DFT results

We ran r2SCAN+D3(BJ) on AcLu3O4Se2 in Cm (remark: doubtful: it includes the strain energy of another functional's geometry) and found that its ΔH_mix relative to Ac2O2Se (P-3m1) and Lu2O2Se (P-3m1) is 71.50 meV per atom.
We ran r2SCAN+D3(BJ) on Ac3LuO4Se2 in Cm (remark: doubtful: it includes the strain energy of another functional's geometry) and found that its ΔH_mix relative to Ac2O2Se (P-3m1) and Lu2O2Se (P-3m1) is 67.16 meV per atom.